DFT results

- Mg2Au2Ga (C2/m): PET-OMat-S (machine-learned potential) highest zone-centre vibration of the computed cell 257.2 cm⁻¹